Calculated properties

As2 Ga1 In3 P2 (space group Amm2, no. 38), sheared by +1.12% between the [100] and [010] axes / GW (G₀W₀@HSE06) / computed smallest direct gap: 0.966 eV
As1 Sb3 Y4 (space group Cmmm, no. 65) / DFT-PBEsol / volume: 27 Å³/atom
scandium indium gallium nitride Sc3In2GaN6 (space group P-3m1, no. 164) / TASK / hole mass (harmonic mean over directions): 0.640 m_e
Cd-Bi compound Cd4Bi (space group P-3m1, no. 164) / DFT-r2SCAN / density of states within about 0.2 eV of the Fermi level: 0.373 states/eV per atom
Au1 Se1 Sr1 Te2 Y1 (space group Cmcm, no. 63) / DFT-PBEsol / bulk modulus: 49 GPa
Zr-Mo-Pt compound ZrMoPt4 (space group Pmmm, no. 47) / DFT-r2SCAN / volume: 16 Å³/atom
Pd-Mg compound PdMg5 (space group P-62m, no. 189) / DFT-HSE06 / density of states within about 0.2 eV of the Fermi level: 0.323 states/eV per atom
C1 N1 Nb1 Ti1 (space group R-3m, no. 166) / DFT-r2SCAN / energy of formation: -1.2 eV/atom